DFT results

We ran revPBE on a Hf1 O4 Si1(100) slab (space group Pmn2<sub>1</sub>) (6.0-Å-thick slab) and found that its calculated direct band gap is 4.035 eV.
When a Co1 Os1 Sb4(110) slab (space group P2/m) (11.3-Å-thick slab) is calculated with PBE (remark: doubtful: it includes the strain energy of another functional's geometry), the surface energy σ is 1.04 J m-2.
We ran PBE on a neutral In-on-Al antisite defect (In<sub>Al</sub>) (site 3 of 3) in Al3 As4 In1 (space group R3m) (32-atom simulation cell) and found that its mean radial displacement of the defect's first coordination shell (positive outward) is 0.128 angstrom and its largest host-atom relaxation distance is 0.150 angstrom.
We ran vdW-DF-C09 on an As1 Be1 Li1(001) slab (space group P4/nmm) (18.2-Å-thick slab) and found that its surface energy σ is 0.55 J m-2.